Calculated properties

the gas-phase dissociative electron attachment e⁻ + PtCpMe3 → PtMe3⁻ + Cp | PBE0-D3(BJ)//ωB97X-D3(BJ) (remark: not checked against measurements) | thermochemical threshold energy at 0 K 1.29 eV